Calculated properties

Within GAM, Sc₂Ni₄GaGe₃ in P4̄m2 is found to have a near-Fermi-level density of states (DOS, window half-width ≈ 0.4 eV) of 0.633 states/eV per atom.